Computed values

monoclinic BrCuSeTe [P2$_{1}$/c, monoclinic], temperature: 600, bands: hse06, carriers: holes, doping: 19
functional: AMSET without the carriers' screening of phonons (r²SCAN's bands fitted to HSE06's, with spin-orbit coupling)
S (AMSET, p = 10¹⁹ cm⁻³, T = 600 K): 587 uV/K
AMSET power factor S²σ at optimal hole doping at 600 K: 8.0 μW/(cm K²)
p-type PF_max (AMSET, best axis, 600 K): 12.8 μW/(cm K²)
best-to-worst-axis S²σ ratio at 600 K from AMSET, at the hole concentration that maximises the best-axis S²σ: 2.8
ZT_max (p-type, T = 600 K, κ$_{ph}$ assumed): 0.41

monoclinic MgNiO$_{7}$P$_{2}$ [P2$_{1}$, monoclinic]
functional: r²SCAN+U
crystallographic density D$_{x}$: 3.31 g/cm³
E$_{hull}$ (compound itself excluded from the hull): 43 meV/atom

BiAsO3 [P21]
functional: r2SCAN meta-GGA
electronic part of the relative permittivity at the r²SCAN level: 4.91

monoclinic Cu$_{2}$HfMgO$_{4}$ [P2/m, monoclinic]
functional: HSE06 hybrid DFT
computed electronic band gap: 3.40 eV

rhombohedral Bi$_{2}$S$_{2}$Te [R3m, rhombohedral]
functional: r²SCAN+rVV10
modulus of elasticity in shear: 21 GPa
elastic modulus: 52 GPa

rhombohedral Ir$_{3}$RhSb$_{4}$Se$_{4}$ [R3, rhombohedral]
functional: r2SCAN meta-GGA
E$_{f}$: -0.57 eV/atom

Lu2Mo4O15 [P21/c]
functional: r2SCAN meta-GGA
r2SCAN phonon thermal conductivity in the a direction at 300 K from Boltzmann transport theory: 1.30 W/(m K)
r2SCAN lattice thermal conductivity κ$_{L}$ in the b direction at 300 K from the phonon Boltzmann equation: 1.37 W/(m K)
c-axis lattice thermal conductivity at 300 K from the Boltzmann transport equation with r2SCAN: 1.03 W/(m K)
κ-weighted median phonon MFP (r2SCAN, BTE, 300 K): 14.6 nm
mean κ$_{lat}$ at 300 K with no phonon–isotope scattering (r2SCAN phonon BTE): 1.23 W/(m K)
proportion of heat-carrying phonon scattering due to four-phonon interactions in an r2SCAN BTE calculation at 300 K: 31.3 %

monoclinic BiFeO$_{6}$SrTi [Pc, monoclinic]
functional: r2SCAN meta-GGA
crystallographic density D$_{x}$: 6.69 g/cm³
E$_{hull}$ (compound itself excluded from the hull): 27 meV/atom
cohesive energy E$_{c}$: 5.49 eV/atom

chalcopyrite GeSb$_{2}$Zn(213) surface
functional: r2SCAN meta-GGA
remark: may be polar
specific surface energy: 0.65 J/m²

tetragonal nickel niobate [P4$_{2}$/mnm, tetragonal]
functional: r²SCAN+U
crystallographic density D$_{x}$: 5.55 g/cm³
E$_{hull}$ (compound itself excluded from the hull): 30 meV/atom

orthorhombic ruthenium disulfide [Pbca, orthorhombic]
functional: HSE06 hybrid DFT
ω$_{max}$(Γ) in HSE06 without LO-TO splitting: 468 cm-1
IR intensity of the strongest mode (HSE06): 157 km/mol per formula unit
total IR intensity per unit volume (HSE06): 14.02 km/mol per Å³
strongest IR line intensity normalized to the sum of all IR intensities, calculated with HSE06: 25 %
strongest IR-active phonon frequency from the HSE06 hybrid functional: 396 cm-1

Ge3SiTe6 [P1]
functional: phonons at Γ and the response to a field (r²SCAN+rVV10)
static dielectric constant ε$_{s}$ (AMSET input): 10.8
effective polar phonon energy: 16 meV